Simulation summary

Formula, Symmetry, Method, Mixing enthalpy with respect to F4̄3m BeTe and F4̄3m BeSe [meV per atom]
Be2TeSe, P-4m2, GFN1-xTB (tight binding), 44.95